Task: estimate the PBE result for neutral V_{O} (site 3 of 3) in monoclinic IrO8Ru3 (space group C2/m, monoclinic) (24-site supercell).
Answer: near-Fermi-level density of states (DOS, window half-width ≈ 0.4 eV) 0.637 states/eV per atom

Q: What does r2SCAN+SOC give for the (11-20) surface of rhombohedral GaPtSrZn (space group R3m, rhombohedral) (film 10.9 angstroms in thickness)?
A: The work function φ is 3.63 eV.

Q: What does PBE+D3(BJ) give for KRb3Se2Br6Cl6 (space group R3m)?
A: The cell volume per atom is 30.1 Å^3/atom.

Q: What does MACE-MPA-0 (machine-learned potential) give for the (110) surface of ZrTi3VN5 (space group I4mm) (6.5 Å film)?
A: The surface energy γ is 1.21 J/m^2.

Task: estimate the LDA result for Sn_{Al} (next to 2 As and 2 P) in orthorhombic Al4As3P (space group Amm2, orthorhombic) (substitution level 1/32) (remark: doubtful: it includes the strain energy of another functional's geometry).
Answer: substitution energy 1.65 eV

Task: estimate the PBE result for Co_{Fe} (next to 8 Fe and 4 Mn) in tetragonal Fe2MnNi2 (space group I4mm, tetragonal) (10% Co substitution).
Answer: spin polarization around the Fermi energy 0.16 %, net μ_spin per cell 17.25 μB and maximum atom-resolved spin moment 2.368 μB

Task: estimate the WC result for the (010) surface of alpha-AlHO2 (film 7.1 angstroms in thickness).
Answer: conduction band minimum below the vacuum level 2.63 eV

Q: What does PBEsol give for orthorhombic KLi2NaTe2 (space group Pmma, orthorhombic)?
A: The calculated band gap E_g is 2.00 eV.